Simulation summary

According to DFT-PBEsol, a perovskite BaTiO3 supercell of 8 formula units with 1 Ti vacancy and 2 O vacancies (lowest-energy configuration found, zero stress) (remark: not checked against measurements) has an energy relative to 0.875 perovskite BaTiO3 + 0.125 rock-salt BaO of 237.8 meV per formula unit.